Q: What does PBEsol on HSE06 geometries give for Ge on Al's site next to Hf on Al's site in alpha-Al2O3 (space group R-3c) (charge +1, spin 1/2, about C3 symmetry, nucleus: Ge with 3 O at 1.83 Å, part of the defect and with the most spin) (remark: this charge is never the stable one; the isotropic part lacks core polarization)?
A: The isotropic ⁷³Ge hyperfine constant is -1036 MHz and the uniaxial part (A∥ − A_iso)/2 of the Ge-73 hyperfine tensor is -10.0 MHz.

Q: What does PBEsol ΔSCF on r²SCAN+rVV10 geometries give for a Si atom (in Cl2Si; bonded to 2 Cl, and to 2 Si of the surface) of the adsorbed product of the step SiCl3* → SiCl2* + Cl* (earlier: Si2Cl6 dissociates at its bond to SiCl3; SiCl3 = trichlorosilyl) on bare Si(100), with buckled dimers (p(2×2)) (coverage 0.85 per nm²) (remark: its lab check passed, but had no case like this; the product may have lower forms)?
A: The BE(Si 2p3/2) relative to E_vac of the surface prior to adsorption (single-line experimental calibration) is 106.12 eV and the ΔE_B(Si 2p3/2) relative to the substrate line is 1.78 eV.

Task: estimate the RPBE//rev-vdW-DF2 result for the splitting of surface-bound Si3H8 into adsorbed SiH3SiHSiH3 and one hydrogen adatom on the silicon-terminated (112) face of tetragonal MoSi2 precovered with 6.5 bromine atoms per square nanometer (lateral cell area: 1.24 nm²) (remark: the surface itself rearranges; the layer has a lower arrangement that the search missed; the layer rearranges into a higher form than its reference, and a lower one may exist; the reactant is unbound in this method, so this means little).
Answer: reaction barrier measured from the adsorbed reactant 2.25 eV

Task: estimate the harmonic transition-state theory on RPBE//rev-vdW-DF2 result for the breakup of surface-bound HCOOH into adsorbed HCO and OH fragments on the (321) face of molybdenum already carrying 3.0 (CH3)3CN per square nanometer (lateral cell area: 1.67 nm²) (remark: the layer has a lower arrangement that the search missed; counts from the reactant's rearranged layer; the top may be too high, as its layer is in a higher form than the reactant's; the search may have missed a lower arrangement of the layer).
Answer: base-10 logarithm of the per-site reverse rate constant in s⁻¹ at 300 °C and unit coverages -9.1

Task: estimate the r2SCAN meta-GGA result for N migration by the interstitial mechanism in zinc-blende ZnS (space group F-43m) (path: the lowest for long-range travel, charge -1) (remark: not checked against measurements).
Answer: barrier height for migration 1.50 eV

Q: What does ωB97M-V/C-PCM//B3LYP-D4 give for the aqueous cleavage of the B-O bond of BF2-OSi(OH)3 (a cluster model of borosilicate glass) by HF with HCl (3 extra explicit H2O, [preassociated etchant] = 1 M, associative mechanism) (remark: this method missed its lab check; rough, as its top isn't a saddle)?
A: The largest free energy barrier at 25 °C measured from the reactants or any preceding minimum is 54.5 kJ mol⁻¹ and the per-bond log10 TST rate (rate in s⁻¹) for 1 M preassociated etchant at T = 25 °C is 3.2.

Task: estimate the DFT (PBEsol) result for the band of the antisymmetric C-H stretch of CH3 bonded to Si (6 modes per cell) at the reacting site before the step O-SiMe3* + ZrCp(NMe2)3 → O-Zr(C5H5)(NMe2)2* + SiMe3(NMe2) (earlier: SiMe3(NMe2) binds at O-H and loses NMe2 as HNMe2) on hydroxylated α-cristobalite SiO2(101) (single silanols, 4.9 OH/nm²) (A_cell = 1.6 nm²) (remark: not checked against measurements; rough, from few k-points).
Answer: absolute IR intensity A per cell (E ∥ surface, both directions summed) 15 km/mol

Task: estimate the HSE06 hybrid DFT result for a substitutional Te impurity at the As site (TeAs) in zinc blende gallium arsenide (lowest formation energy configuration for each q).
Answer: relaxation volume of the defect with charge +1, electron chemical potential at the VBM 13.7 Å^3, defect relaxation volume in charge state +1 at E_F = E_CBM 32.5 Å^3, linear strain dependence of the formation energy under in-plane biaxial tension on (001), defect charge +1, Fermi level pinned at the valence band edge -71 meV/% and formation energy change per unit tensile strain under [110] uniaxial stress, q = +1, E_F at the valence band maximum -35 meV/%